Computed values

CaMg₂Bi₂ (space group P3̄m1) was studied in HSE, where its calculated energy band gap equals 1.1 eV.

K3Ca(BO3)2 (space group P-3m1) was studied in r²SCAN, where its formation energy from the elements equals -2.4 eV/atom.